| compound | space group | case | functional | remark | result |
|---|---|---|---|---|---|
| tetragonal Au-Zn-In compound Au₂Zn₂In(100) surface | #127 | 3.9 Å film | rev-vdW-DF2 | - | density of states within about 0.2 eV of the Fermi level 0.358 states/eV per atom |
| tetragonal platinum palladium antimonide (Pt₉Pd₂Sb) | #123 | neutral Pt-site vacancy (site 2 of 4), 24-atom cell | BEEF-vdW | - | density of states within about 0.4 eV of the Fermi level 1.094 states/eV per atom |
| rhombohedral gallium aluminum nitride (Ga₃AlN₄) | #160 | (112̄0) face, 7.9 Å film | hybrid DFT (HSE06) | - | mean distance to the nearest neighbour 1.874 Å; distance between the film's outermost nuclei 6.420 Å; shortest distance between two atoms 1.782 Å |
| H3OBr | R3m | sheet, 1 layer | r2SCAN+D3(BJ) | doubtful | ionization potential 8.1 eV |
| tetragonal W-Fe-Pt compound WFePt₂(110) surface | #123 | 5.8 Å film | HSEsol | - | work function 4.9 eV |
| cubic yttrium copper oxide (YCu₇O₁₂) | #204 | neutral Cu-site vacancy (6-fold site), 40-atom cell, from the pure elements | DFT-LDA | doubtful: it includes the strain energy of another functional's geometry | formation energy 4.0 eV |
| tetragonal Ca-Ag compound Ca₂Ag | #139 | Ag-site Li, 1 in 9 | DFT (r2SCAN) | - | lattice constant a 3.731 Å; lattice constant c 13.43 Å; mean distance from the doped site to its 8 nearest neighbours 3.281 Å; change in volume per atom 1.255 % |
| tetragonal Ba-Pt-Al compound BaPt₄Al₄(101) surface | #87 | 8.2 Å film | hybrid DFT (HSE06) | doubtful | density of states within about 0.2 eV of the Fermi level 0.327 states/eV per atom |